Calculated properties

## BaHfAs2O8 (C2/m)
PBEsol results
calculated band gap Eg: 3.91 eV

## Sc3In2Al (P4/mmm)
HSE06 results
calculated band gap Eg: 0.00 eV

## CsLiCu₂Br₄ (I222), under uniaxial strain of -1% in the [100] direction
PBEsol results
calculated band gap Eg: 2.32 eV

## caesium lead bromide (I4/mcm), (110) biaxial strain, ε = +0.8%
revM06 results
calculated band gap Eg: 4.13 eV

## Sn₂GeSi (Pmm2), -2.25% uniaxial deformation along [010], cell otherwise fixed
HSE06 results
calculated band gap Eg: 0.00 eV

## Na2CuAsS4 (I-42m), on the lattice of Na2CuSbS4
evGW0@r2SCAN results
calculated band gap Eg: 1.89 eV

## MgZnO₂ (R3m), at a pressure of 10 GPa
DD-RSH-CAM results
calculated band gap Eg: 5.33 eV
experiment: Mg0.5Zn0.5O (alloy): band gap 4.5 eV (film)

## YAlSi2 (P-3m1)
HSE06 results
calculated band gap Eg: 0.00 eV

## RbK₄CuSb₂ (R3̄m)
HSE06 results
calculated band gap Eg: 1.35 eV

## Ac₂PH₂Br (P3̄m1)
HSE06 results
calculated band gap Eg: 2.29 eV

## GaAl₂As₃ (C222)
LDA results
calculated band gap Eg: 1.28 eV

## CaYSe₂ (P4/mmm)
r2SCAN results
calculated band gap Eg: 0.00 eV

## trihafnium tetranitride (C2/m)
HSE06 results
calculated band gap Eg: 1.91 eV
experiment: Hf3N4 (cubic Th3P4 type, I-43d): band gap 1.8 eV (nearly direct; spectroscopy combined with theory, soft X-ray spectroscopy)

## In₃NbO₄ (Imm2)
HSE06 results
calculated band gap Eg: 1.80 eV

## disilver telluride (P2₁2₁2₁)
optB88-vdW results
calculated band gap Eg: 0.00 eV
experiment: Ag2Te (P21/c): band gap 0.06 eV

## NiPtF₆ (R3̄), (101̄0) biaxial strain, ε = -0.75%
HSE06 results
calculated band gap Eg: 4.44 eV

## In₂GaAlSb₄ (I4̄)
WC results
remark: doubtful: the gap is so narrow that the bands may be crossed or inverted
calculated band gap Eg: 0.07 eV

## Au₂Ag₈InSb (C2/m), at a pressure of 2.5 GPa
HSE12 results
calculated band gap Eg: 0.00 eV

## C54 titanium disilicide (Fddd), (010) biaxial strain, ε = +2%
HSE06 results
calculated band gap Eg: 0.00 eV
experiment: unstrained TiSi2 (face-centred orthorhombic, Fddd): band gap 0 eV (a metal, no gap)

## Sr₄CdCuP₂As₂ (Pm)
WC results
calculated band gap Eg: 0.00 eV

## CaTiF6 (C2/m)
PBEsol results
calculated band gap Eg: 4.89 eV

## Ag₂SnSTe₂ (Cmc2₁)
r2SCAN results
calculated band gap Eg: 0.17 eV

## CsRbCd₂P₂ (P4mm), fixed CsRbCd₂As₂ cell
MGGAC results
calculated band gap Eg: 1.23 eV

## barium zinc oxide (Cmcm)
WC results
calculated band gap Eg: 2.29 eV